Simulation summary

Formula; Space group; Functional; Remark; Result
AgCuIn₂SeS₃; P1; MACE-MPA-0 (machine-learned potential); -; bulk modulus 53 GPa
TiV2MoS6; R3; PBEsol+DMFT; -; "maximum dynamically screened moment of a d shell in the paramagnetic state 1.938 μ_B; maximum instantaneous local moment of a d shell 2.445 μ_B"
W₃TiSi₈ (tungsten titanium silicide); P4/mmm; GGA-PBEsol; -; "stiffness matrix element C33 462.3 GPa; stiffness matrix element C44 207.8 GPa; Poisson's ratio (Voigt–Reuss–Hill average) 0.176; polycrystalline longitudinal elastic wave velocity vl 7.192 km/s; polycrystalline transverse sound velocity 4.511 km/s; Debye temperature (elastic) 621.7 K"
Cs₃VO₂S₂; Imm2; PBEsol+U; doubtful; CBM effective mass 1.79 mₑ